DFT results

| Compound | Space group | System | Method | Volume per atom [Å³/atom] |
|---|---|---|---|---|
| WTaCN | No. 25 | - | DFT-PBEsol | 10.5 |
| B6N3AsP2 | No. 157 | - | DFT (LDA) | 8.8 |
| ZrMo5N6 | C2/m | -0.8% biaxial strain in the (001) plane | DFT-PBEsol | 10.0 |
| LaYSc2O6 | P-3m1 | - | DFT-r2SCAN | 14.3 |